Computed values

Formula	Symmetry	System	Functional	Result
cubic Ba2 Ga1 O6 Sb1	Fm-3m, No. 225	-	HSE06	volume per atom 13 Å³/atom
monoclinic Ni1 Pt1 Se4	C2/m, No. 12	on the lattice of PtNiS4	rVV10	minimum optical phonon frequency ω_min at the Γ point (imaginary modes negative) 86.74 cm⁻¹
tetragonal Ag1 Ga1 Ta1	P4/nmm, No. 129	-	r²SCAN	ρ_calc 11.60 g cm⁻³; average nearest-neighbor distance ⟨dNN⟩ 2.791 Å; unit cell dimension a 3.388 Å; unit-cell parameter c 8.944 Å; average distance from the Ta site to its 9 nearest neighbors 2.789 Å
monoclinic Cd3 S1 Se2 Te1 Zn1	Cm, No. 8	+3% uniaxial strain along [010], other dimensions held	PET-OMat-S (machine-learned potential)	E_strain 5.529 meV atom⁻¹; uniaxial tensile stress (negative in compression) 2.008 GPa